Formula  System  Functional  Remark  Result
α-Al₂O₃(0001) hydroxylated to 15.3 bridge-bonded OH per nm²  ordered monolayer of the aminosilane C12H29NSi (O-H* + R-SiMe2(NMe2) → O-SiMe2R* + HNMe2, R = octyl), Γ = 2.04 molecules nm⁻², 2/cell  optB88-vdW on rev-vdW-DF2 geometries  this kind of calculation missed its lab check; such changes were mostly too negative  change in work function on coating (the step in the vacuum level, with no band bending) 0.60 eV
bare Cu(100)  ordered monolayer of the carboxylic acid C5H10O2 (R-COOH → RCOO* + ½ H2, R = butyl), 4.51 molecules per nm², 2 per cell  optB88-vdW on rev-vdW-DF2 geometries  this kind of calculation missed its lab check; such changes were mostly too negative; noisy by about 0.05 eV  change in work function on coating -0.95 eV
bare W(110)  ordered monolayer of the thiol C6H6S (R-SH → RS* + ½ H2, R = phenyl), 4.72 molecules per nm², 2 per cell  rev-vdW-DF2  this kind of calculation missed its lab check; such changes were mostly too negative  change in work function on coating -2.03 eV
bare monoclinic HfO2(-111)  ordered monolayer of the thiol C12H23F3S (R-SH → RS* + H*, R = 12,12,12-trifluorododecyl, H* on a surface anion), 4.58 molecules per nm², 2 per cell  r2SCAN+rVV10 on rev-vdW-DF2 geometries  this kind of calculation missed its lab check; such changes were mostly too negative; protons moved, so the layer isn't quite the equation's product  change in work function on coating (the step in the vacuum level, with no band bending) 1.75 eV